Simulation summary

crystal & symmetry & case & method & remark & mean outward NN displacement Δr around the defect [Å] & largest displacement of a host atom [Å] \\
\hline
alpha-thorium disilicide & - & V(Th)^{×}, 30-atom cell & r²SCAN & - & -0.026 & 0.036 \\
orthorhombic Hg2ZnSTe2 & Imm2 & Te(S)^{×}, 30-atom cell & GGA-PBEsol & - & 0.229 & 0.308 \\
B19 TiPt & Pmma & Ti(Pt)^{×}, 32-atom cell & r²SCAN & - & 0.052 & 0.149 \\
rhombohedral Ti2Si3C5 & R3m & V(Si)^{×} (site 3 of 3), 40-atom cell & GGA-PBEsol & doubtful: the cell, or its vacuum, may be too small for this result & 0.261 & 1.190 \\
monoclinic ordered Hf0.5Zr0.5SiO4 & Pm & V(Si)^{×} (site 2 of 2), 24-atom cell & GGA-PBE & - & 0.212 & 0.483 \\
rhombohedral ordered Ta0.5Nb0.5C & R-3m & V(Ta)^{×}, 28-atom cell & GGA-PBE & - & 0.048 & 0.116 \\
rhombohedral scandium yttrium oxide (ScYO3) & R3c & V(Sc)^{×}, 30-atom cell & GGA-PBEsol & - & 0.201 & 0.214 \\
orthorhombic tantalum vanadium oxide (Ta3VO8) & Cmmm & Vac(O)^{×} (site 1 of 3), 24-atom cell & GGA-PBE & - & -0.176 & 0.212 \\
monoclinic BiSb3Te6 & Cm & V(Sb)^{×} (site 3 of 3), 30-atom cell & r2SCAN+D3(BJ) & - & 0.040 & 0.759 \\
tetragonal hafnium zirconium niobium nitride (HfZrNbN3) & I4mm & V(Nb)^{×}, 30-atom cell & r²SCAN & - & 0.057 & 0.110 \\
tetragonal intermetallic Pt5InPb & P4/mmm & V(In)^{×}, 28-atom cell & GGA-PBE & - & -0.096 & 0.108 \\
rhombohedral ordered In0.5Ga0.5As0.5Sb0.5 & R3m & V(In)^{×}, 28-atom cell & GGA-PBEsol & - & -0.355 & 0.364 \\
cubic ordered BaZr0.5Ti0.5O3 & Fm-3m & V(O)^{×} (site 2 of 3), 30-atom cell & GGA-PBEsol & - & 0.058 & 0.072 \\
tetragonal lanthanum ruthenium silicide (LaRu2Si2) & I4/mmm & Si(Ru)^{×}, 25-atom cell & GGA-PBEsol & - & 0.105 & 0.122 \\
tetragonal intermetallic FeNi4 & I4/m & V(Ni)^{×}, 30-atom cell & GGA-PBE & - & -0.027 & 0.074 \\
Pt2Ni2SiGe3 & Pm & neutral Pt vacancy (next to 4 Ge, 4 Ni and 2 Si), 32-atom cell & r²SCAN & - & -0.107 & 0.300 \\
CoAl & C2/m & neutral Co-on-Al antisite, 36-atom cell & GGA-PBEsol & - & -0.026 & 0.047 \\
Ta2NbN3 & P-6m2 & neutral Nb-on-Ta antisite, 24-atom cell & GGA-PBE & - & 0.009 & 0.010 \\
hexagonal Li3N (lithium nitride) & P6/mmm & V(Li)^{×} (2-fold site), 32-atom cell & GGA-PBEsol & - & 0.054 & 0.054 \\
monoclinic ordered Ta0.5Nb0.5P2 & Cm & Ta(Nb)^{×}, 36-atom cell & GGA-PBEsol & - & 0.000 & 0.004 \\
rhombohedral ordered Al1.5In0.5O3 & R3 & V(O)^{×} (4-fold site), 40-atom cell & r²SCAN & - & -0.053 & 0.515 \\
tetragonal TiHf2C2N & I4mm & V(N)^{×}, 30-atom cell & r²SCAN & - & 0.075 & 0.089 \\
Al3AsSb2 & P-4m2 & neutral Sb vacancy (site 3 of 3), 24-atom cell & GGA-PBE & - & -0.246 & 1.162 \\
orthorhombic ordered AlP0.75Sb0.25 & Amm2 & V(P)^{×} (site 1 of 2), 32-atom cell & r²SCAN & - & -0.059 & 0.794 \\